Task: estimate the DFT-PBEsol result for Ge2CSi5 [I-4].
Answer: volume 17.5 Å³/atom

Q: What does DFT-HSE06 give for AgEuSeF [P4/nmm]?
A: The largest spin moment on one atom is 6.874 μB.

Q: What does r²SCAN+SOC give for InTlCs2Br4 [P2/m]?
A: The volume is 42.4 Å³/atom.

Task: estimate the r²SCAN+SOC result for Mo5Nb2V [I4/mmm].
Answer: volume 15.8 Å³/atom

Task: estimate the DFT-PBEsol result for Pb2Au2ScCa [P-3m1] (remark: doubtful: it relaxed to a cell whose proportions differ from the given one's by over 8%).
Answer: lowest optical phonon at the zone centre (negative if imaginary) 47.09 cm⁻¹

Task: estimate the DFT-HSE06 result for H4PbNCl3 [R3] (+3.38% shear strain between [1-100] and [0001]).
Answer: theoretical smallest direct gap 3.770 eV

Q: What does DFT-PBEsol give for Ti3WC4 [R-3m]?
A: The volume is 10.0 Å³/atom.

Q: What does HISS give for Sc2V2O7 [C2/m]?
A: The net moment is 0.18 μB/atom.

Q: What does SCAN+rVV10 give for Zr2ZnAl3 [R-3m]?
A: The energy of formation is -0.60 eV/atom.

Task: estimate the DFT-PBEsol result for AlIn6GaN8 [P3m1] (on the lattice of ScIn6GaN8).
Answer: theoretical band gap 0.00 eV

Q: What does HISS+SOC give for Zr3Sc [P-6m2]?
A: The density of states within about 0.2 eV of the Fermi level is 0.690 states/eV per atom and the mean Fermi velocity is 3.472 10⁵ m/s.

Q: What does vdW-DF3-opt1 give for PdTiSi [P-6m2]?
A: The density of states within about 0.4 eV of the Fermi level is 0.617 states/eV per atom.